DFT results

Compound, Symmetry, System, Theory, Result
Pb3Cd5S7Te, "Cm, monoclinic", -, DFT-PBEsol, absorption edge at α = 10 μm⁻¹ 2.105 eV; power reflection coefficient at 589 nm 33.44 %; refractive index n (λ = 589 nm) 3.678; extinction coefficient k at 589 nm 0.468; refractive index n (λ = 193 nm) 1.618; extinction coefficient k at 193 nm 1.878
Mn2V2Se3S3, Pm, -, DFT (r2SCAN), electronic density of states near the Fermi level (within about 0.2 eV) 0.408 states/eV per atom; spin polarization near EF 100 %; highest spin magnetic moment among all atomic sites 4.141 Bohr magnetons
CrSn12 intermetallic, "Im-3, cubic", -, SevenNet-l3i5 (machine-learned potential), minimum optical phonon frequency ω_min at the Γ point (imaginary modes negative) 31.63 1/cm
Hf3S2Te4, "P3m1, trigonal", -, rev-vdW-DF2, ΔHf -1.11 eV/atom
ZrTl2 intermetallic, "I41/amd, tetragonal", -, DFT (r2SCAN), electronic density of states near the Fermi level (within about 0.4 eV) 0.427 states/eV per atom
W3TaS4Se4, "Imm2, orthorhombic", under biaxial strain of -0.8% in the (010) plane, r2SCAN+D3(BJ), atomic volume 19.4 Å³ per atom
Sr3SiN3, "R-3, rhombohedral", -, TASK, me* 1.27 m₀
C8H8BrNO2, "P21, monoclinic", -, DFT (LDA), calculated band gap Eg 2.34 eV